Computed values

| crystal | symmetry | case | functional | remark | result |
|---|---|---|---|---|---|
| luzonite Ga3AlAs4 | - | point defect Re_{Ga}, an ordered alloy | HSE | - | zero-phonon line for electron capture in charge state +1 1.24 eV; lattice reorganization energy λ (e⁻ capture, initial q = +1) 0.07 eV; vertical emission energy for radiative electron capture by the +1 state 1.17 eV; emission linewidth at room temperature for electron capture by the +1 charge state 0.14 eV |
| MgZnO2 | Pmc21, no. 26 | point defect Nb_{Mg}, an ordered alloy | r²SCAN with HSE06 band edges | an unsure finite-size correction | zero-phonon line energy E_ZPL for capture of a hole by the defect with charge +2 2.52 eV; Franck-Condon shift d_FC for capture of a hole by a center of charge +2 1.14 eV; avg. phonon energy (h⁺ capture at q = +2) 71 meV; Huang–Rhys factor (lower bound) for hole capture in the +2 charge state 16.1; classical activation barrier to radiationless hole capture at a centre of charge +2 0.42 eV; luminescence band width at room temperature for capture of a hole by the defect with charge +2 0.71 eV |
| YAG (Y3Al5O12) | Ia-3d | Cu on Y's site | DD-RSH-CAM | this method missed its lab check on levels | zero-phonon line for electron capture in charge state 0 5.47 eV; lattice reorganization energy λ (e⁻ capture, initial q = 0) 1.58 eV; average vibrational quantum for electron capture by a centre of charge 0 68 meV; Huang–Rhys factor (lower bound) for electron capture in the 0 charge state 23.4; classical barrier for nonradiative electron capture in the 0 charge state 2.39 eV; vertical emission energy for radiative electron capture by the 0 state 3.89 eV |
| HfZrO4 | P21 | Re on Hf's site, an ordered alloy | DD-RSH-CAM | - | zero-phonon line for electron capture in charge state +1 3.40 eV; lattice reorganization energy λ (e⁻ capture, initial q = +1) 1.75 eV; average vibrational quantum for electron capture by a centre of charge +1 62 meV; Huang–Rhys factor (lower bound) for electron capture in the +1 charge state 28.1; classical barrier for nonradiative electron capture in the +1 charge state 0.39 eV; vertical emission energy for radiative electron capture by the +1 state 1.65 eV |